First-principles data

Nb4C3 (C2/m, No. 12) | r2SCAN+SOC | volume: 12.6 Å³/atom